Simulation summary

Fe1 Rh1 Zr2 [P4/mmm] / r²SCAN / states at the Fermi level 0.56 per eV per atom